Calculated properties

## non-crystalline Fe76Co13Ta11
DFT-r2SCAN results
remark: a learned potential made the glass
density: 9.284 g/cm^3
CN_avg: 12.7
average bond distance: 2.624 angstrom
formation energy: 0.107 eV per atom

## B46N46C8 glass (ρ = 3.017 g/cm³)
r2SCAN+rVV10 results
remark: a learned potential made the glass
elastic modulus: 484 GPa
CN_avg: 3.56
average bond distance: 1.529 angstrom
formation energy: -0.735 eV per atom
calculated pressure: 7.2 GPa

## 53SiO2–47GeO2 glass (mol%)
DFT-r2SCAN results
remark: a learned potential made the glass
static relative permittivity: 4.36

## amorphous Si52K30P10B8 oxide
DFT-r2SCAN results
remark: a learned potential made the glass
static relative permittivity: 5.54

## B57N38H5 glass (ρ = 3.420 g/cm³)
DFT-r2SCAN results
remark: a learned potential made the glass
static relative permittivity: 10.2

## amorphous Ta58Ti42 oxide
DFT-r2SCAN results
remark: a learned potential made the glass
static relative permittivity: 23.8

## Sb15Ge14Se36S35 glass
DFT-r2SCAN results
remark: a learned potential made the glass
static relative permittivity: 11.0

## As41Ge29Te30 glass
DFT-r2SCAN results
remark: a learned potential made the glass
static relative permittivity: 23.1

## Ge25Si20In11Se44 glass
r2SCAN with HSE06's shift results
remark: a learned potential made the glass; this method failed a lab check: Tauc gap, between like materials
theoretical band gap energy by the Tauc method: 0.813 eV

## 59.4HfO2–14.3La2O3–26.3SiO2 glass (mol%)
r2SCAN with HSE06's shift results
remark: a learned potential made the glass
theoretical band gap energy by the Tauc method: 5.81 eV
index of refraction at 633 nm: 1.951

## amorphous Si51Al25Y24 oxide
r2SCAN with HSE06's shift results
remark: a learned potential made the glass
theoretical band gap energy by the Tauc method: 6.49 eV
index of refraction at 633 nm: 1.637

## Zr0.74La0.26O0.748N0.748 glass
r2SCAN+rVV10 results
remark: a learned potential made the glass
density: 5.765 g/cm^3
elastic modulus: 125 GPa
average cation CN: 5.93
average bond distance: 2.266 angstrom
formation energy: -2.63 eV per atom